According to derived from the Bethe-Salpeter equation (on r2SCAN's bands) and from G0W0 with the Bethe-Salpeter equation (from r2SCAN), C12H14BN in P1 has a surplus of the singlet's energy over twice the triplet's of 0.27 eV and an energy of the lowest triplet exciton of 1.08 eV.